Calculated properties

* (010) monoclinic AgAuTe₄ surface (No. 13), slab: large: RPBE (remark: relaxed again to a b axis 8% longer than its try's) ΔE_O (RPBE) 1.934 eV, energy of adsorption of OOH (GGA-RPBE) 4.52 eV, relative adsorption energy E_ad(O) − E_ad(OOH) at the RPBE level -2.58 eV
* (010) η2-CuAl surface: RPBE ΔE_O (RPBE) -1.47 eV, energy of adsorption of OH (GGA-RPBE) -1.30 eV, relative adsorption energy E_ad(O) − E_ad(OH) at the RPBE level -0.17 eV